C1 K2 N4 Na2 Si1 [Cm] was studied in DFT-PBEsol, where its volume equals 17.5 Å³/atom.
V2Au [C2/m] (-1.6% uniaxial strain along [001]) was studied in PET-OMat-S (machine-learned potential), where its lowest optical phonon at the zone centre (negative if imaginary) equals 92.89 cm⁻¹.